{"compound": "Sb6SeS5", "space_group": "P1", "method": "rev-vdW-DF2", "mean S–neighbor distance (2 nearest neighbors) [Å]": 2.579}
{"compound": "Ga2 In2 S1 Se3", "space_group": "Fmm2", "method": "r2SCAN", "mean S–neighbor distance (2 nearest neighbors) [Å]": 2.297}